Computed values

## CaAu2F8 (P4/mcc)
r²SCAN shifted to the HSE06 gap results
onset of direct absorption at 1 per μm: 4.76 eV
theoretical onset above band gap: 0.46 eV
onset of direct absorption at 10 per μm: 6.54 eV
direct absorption at 589 nm: 0.00 per μm
efficiency of an ideal solar cell 0.5 μm thick by direct absorption: 0.0 %